According to r2SCAN+rVV10//rev-vdW-DF2, CH3CH(CH3)NCHCNC(CH3)CH3_ads → CH3CH(CH3)NCHCNC(CH2)CH3_ads + H_ads on silicon-terminated NiSi2(111) (remark: not checked against measurements) has a reaction energy (each species adsorbed separately) of -0.30 eV.
According to ωB97M-V//ωB97X-D3(BJ), dissociative electron ionisation of an isolated IrOBr2 molecule giving neutral IrOBr, Br⁺ and 2 outgoing electrons (remark: not checked against measurements; includes a large, rough spin-orbit shift) has a thermochemical threshold energy at 0 K of 14.22 eV.
At the DFT-r2SCAN level, wurtzite-type AlN with zinc substituted on 8.33% and silicon on 8.33% of the cation sites ((0001) film biaxially strained by 0%, one Al40Zn4Si4N48 SQS, P reversal in 48 f.u., lowest path found, path unconstrained) (remark: not checked against measurements) shows a switching barrier of 87.0 meV per formula unit.
According to transition-state theory on optB88-vdW//r2SCAN+rVV10 (no better than guessing on published processes), the initial uptake of tricarbonyl(trimethylenemethane)ruthenium after the inhibitor aniline (100 Pa; a full layer wherever it stays) on bare Ru(0001) versus dried amorphous SiO2, with strained, exposed Si and 1.4 free OH per nm² (P_prec = 10 Pa) (remark: r2SCAN+rVV10 missed its lab check on sticking probabilities; first steps on ideal surfaces, not a film's selectivity; one patch of a glass that a learned potential made; the slab has a lower form; this approach missed its lab check on selectivity; uptake on Ru(0001) may be too high; uptake on dried SiO2 may be too high) has a log10 of the uptake rate on Ru(0001) over that on dried SiO2 (150 °C) of 10.0.
According to RPBE-D3//r2SCAN+rVV10, Zr(NEtMe)4 adsorbed on dried amorphous SiO2, with strained, exposed Si and 1.4 free OH per nm² (molecularly adsorbed at 0.69 per nm²) (remark: the same calculation in r2SCAN+rVV10 missed its lab check; one small patch, and a learned potential made the glass; the surface is metastable, as it has a lower form; at best metastable, as a reacted form is lower in r2SCAN+rVV10) has an adsorption energy (negative if bound) of -2.52 eV.
At the DFT-PBEsol level, delta-NbNi3 (crystal structure from r2SCAN, cell edges a, c, b in order of increasing length) shows a product ρλ of resistivity and mean free path (constant mean free path, along a) of 11.6 ×10⁻¹⁶ Ω m², a product ρλ of resistivity and mean free path (constant mean free path, along b) of 10.4 ×10⁻¹⁶ Ω m², a product ρλ of resistivity and mean free path (constant mean free path, along c) of 22.0 ×10⁻¹⁶ Ω m² and a product ρλ of resistivity and mean free path (constant mean free path, from the conductivity's mean over directions) of 13.2 ×10⁻¹⁶ Ω m².
At the r2SCAN+rVV10 level, Ti_6 cluster adsorbed on Mo(110) (adsorption only, no surface reaction) (remark: this method missed its lab check) shows an energy of the heaped or upright form less the flat-lying form of 1.88 eV.
At the LAK on r2SCAN geometries level, an In atom (bonded to 6 O; to 5 O without the defect; 3.37 Å from the defect) at an O vacancy (charge 0; the missing O was bonded to 3 In and 1 Ga; nearest metals Ga at 1.6 Å, In at 1.8 Å, In at 2.4 Å, In at 2.7 Å and In at 3.4 Å) in amorphous 3:1:1 indium-gallium-zinc oxide (remark: such values missed their lab check, which had only other elements; a learned potential made the glass) shows a quadrupole coupling C_Q of ¹¹⁵In of 200 MHz.
At the r2SCAN + Landauer transport level, the Σ3 (55-1)/(117)[1-10] asymmetric tilt grain boundary in fcc Al (remark: this method missed its lab check) shows a specific resistance of 0.243 fΩ m², a mean electron reflection probability (incident from the (55-1) grain) of 23.9 %, a mean electron reflection probability (incident from the (117) grain) of 27.1 % and a Landauer conductance per area of 1.052 ×10¹⁵ S/m².
According to DFT-r2SCAN, Ba on Mg's site in MgO (Fm-3m) (neutral) has a displacement of Ba from the lattice site of 0.00 Å.
According to r2SCAN+rVV10, Be-substituted rocksalt MgO (2 Be_Mg per 16-f.u. cell) (single SQS, (001) film under +1% biaxial strain, space group P1) (remark: not checked against measurements) has a strain energy relative to the stress-free cell of 3.1 meV per formula unit and a mean in-plane stress (positive if tensile) of 2.7 GPa.
At the PBE0-D3(BJ)//ωB97X-D3(BJ) level, the gas-phase dissociative ionization e⁻ + SnF4(PMe3) → SnF4⁺ + PMe3 + 2 e⁻ (remark: not checked against measurements) shows a thermochemical threshold energy at 0 K of 15.34 eV.
At the DFT-r2SCAN level, an O atom (bonded to 1 Ga and 3 Zn; 3.84 Å from the defect) at an O vacancy (charge 0; the missing O was bonded to 4 Zn; nearest metals Zn at 1.5 Å, Zn at 1.8 Å, Zn at 1.9 Å, Zn at 3.2 Å and Zn at 3.3 Å) in amorphous In-Ga-Zn oxide (In:Ga:Zn = 1:1:4) (remark: not checked against measurements; a learned potential made the glass; with the core hole its sign may differ) shows an initial-state O 1s binding-energy shift (relative to its element's mean in the defect-free film) of 0.09 eV and an initial-state O 1s binding-energy shift (relative to the same atom without the defect) of -0.26 eV.
At the DD-PBE0 on r2SCAN geometries level, an extra Ir atom in amorphous HfSiO4 (charge 0, mean over cells' lowest sites) (remark: not checked against measurements; a learned potential made the glass) shows a solution energy (against a free Ir atom) of -2.65 eV.
According to DFT-HSE06, interstitial H near the interface of amorphous SiO2 on amorphous InGaZnO4 (model 2) (4.0 Å into the amorphous SiO2 from interface 2, bonded to 1 O at charge +1, bonded to 1 Si at charge -1, Fermi level at the VBM of amorphous InGaZnO4, against H2 molecules) (remark: one site in one model; not checked against measurements) has a formation energy (charge 0) of 2.31 eV and a formation energy (charge -1) of 4.84 eV.
According to r2SCAN+rVV10//rev-vdW-DF2, Ru(Me-amd)2 adsorbed on Ru/Si-terminated CsCl-type RuSi(110) (Me-amd: N,N'-dimethylacetamidinate) (remark: the same calculation in rev-vdW-DF2 missed its lab check) has a formation energy (against Ru(s), CH4(g), NH3(g) and H2(g)) of 8.05 eV.